First-principles data

We ran optPBE-vdW on LaYPtZn in Amm2 and found that its D(E) averaged from about 0.2 eV below to about 0.2 eV above EF is 0.967 states/eV per atom and its mean Fermi velocity ⟨vF⟩ is 2.884 10⁵ m/s.

We ran DFT-PBEsol on TaPd2Ni in P4/mmm ((001) plane strained biaxially by -2.4%) and found that its D(E) averaged from about 0.2 eV below to about 0.2 eV above EF is 1.689 states/eV per atom, its mean Fermi velocity ⟨vF⟩ is 1.786 10⁵ m/s, its spin polarisation in the vicinity of the Fermi level is 3.85 %, its maximum spin magnetic moment on a single atom is 0.048 μ_B, its strain energy per atom is 18.48 meV atom⁻¹ and its mean in-plane stress σ∥ (positive = tensile) is -9.087 GPa.

When Ru2Pt in I4/mmm is calculated with DFT-HSE06, the D(E) averaged from about 0.2 eV below to about 0.2 eV above EF is 0.668 states/eV per atom and the mean Fermi velocity ⟨vF⟩ is 6.881 10⁵ m/s.

When Ti4RhPd in P4/mmm ((001) plane strained biaxially by -2%) is calculated with SCAN, the D(E) averaged from about 0.2 eV below to about 0.2 eV above EF is 0.585 states/eV per atom.

When VFe3 in Pm-3m (+1% uniaxial strain along [111], other dimensions held) is calculated with r2SCAN-L (remark: doubtful), the D(E) averaged from about 0.2 eV below to about 0.2 eV above EF is 0.996 states/eV per atom, the mean Fermi velocity ⟨vF⟩ is 2.293 10⁵ m/s, the spin polarisation in the vicinity of the Fermi level is -85.53 %, the maximum spin magnetic moment on a single atom is 2.160 μ_B, the strain energy per atom is -0.589 meV atom⁻¹ and the uniaxial stress (+ tensile, − compressive) is 0.721 GPa.

When In2SnSTe2 in P3m1 is calculated with DFT-PBEsol, the D(E) averaged from about 0.2 eV below to about 0.2 eV above EF is 0.472 states/eV per atom.

When rutile VO2 ((110) plane strained biaxially by +1.5%) is calculated with HSEsol, the D(E) averaged from about 0.2 eV below to about 0.2 eV above EF is 0.018 states/eV per atom, the maximum spin magnetic moment on a single atom is 0.896 μ_B, the strain energy per atom is 9.337 meV atom⁻¹ and the mean in-plane stress σ∥ (positive = tensile) is 10.13 GPa.

We ran DFT (LDA) on A15 Cr3Pt in Pm-3n and found that its D(E) averaged from about 0.2 eV below to about 0.2 eV above EF is 1.505 states/eV per atom.

We ran DFT-PBEsol on AlCoMoNi in Pmmm and found that its D(E) averaged from about 0.2 eV below to about 0.2 eV above EF is 1.196 states/eV per atom, its mean Fermi velocity ⟨vF⟩ is 2.399 10⁵ m/s, its spin polarisation in the vicinity of the Fermi level is 16.61 %, its modulus of rigidity (Hill average) is 59.23 GPa, its aggregate Young's modulus Y (VRH) is 161.9 GPa and its maximum spin magnetic moment on a single atom is 0.752 μ_B.

We ran AM05 on SrZn4Si3 in P4/mmm and found that its D(E) averaged from about 0.2 eV below to about 0.2 eV above EF is 0.232 states/eV per atom.

We ran r2SCAN+rVV10 on ZrV2CN2 in Imm2 and found that its D(E) averaged from about 0.2 eV below to about 0.2 eV above EF is 0.564 states/eV per atom.

We ran DFT-r2SCAN on CaZrTiPt2 in I-4m2 and found that its D(E) averaged from about 0.2 eV below to about 0.2 eV above EF is 0.522 states/eV per atom, its direction-averaged ωp is 3.162 eV, its basal-plane Drude plasma energy ħω_p is 2.857 eV, its ħω_p,c is 3.697 eV, its ⟨ρλ⟩ (orientational average) is 20.95 10⁻¹⁶ Ω m² and its in-plane ρλ product is 27.18 10⁻¹⁶ Ω m².

We ran rev-vdW-DF2 on Sc3RhNi2 in P4/mmm and found that its D(E) averaged from about 0.2 eV below to about 0.2 eV above EF is 0.594 states/eV per atom.

We ran DFT-PBEsol on SrCaNiGa in R3m and found that its D(E) averaged from about 0.2 eV below to about 0.2 eV above EF is 0.845 states/eV per atom, its mean Fermi velocity ⟨vF⟩ is 3.821 10⁵ m/s, its modulus of rigidity (Hill average) is 7.23 GPa, its aggregate Young's modulus Y (VRH) is 19.91 GPa, its elastic stiffness constant C11 is 53.04 GPa and its elastic stiffness constant C12 is 39.72 GPa.

We ran rSCAN on SnGe5 in Imm2 and found that its D(E) averaged from about 0.2 eV below to about 0.2 eV above EF is 0.010 states/eV per atom.

When Ti4C in I41/amd is calculated with DFT-r2SCAN, the D(E) averaged from about 0.2 eV below to about 0.2 eV above EF is 1.040 states/eV per atom.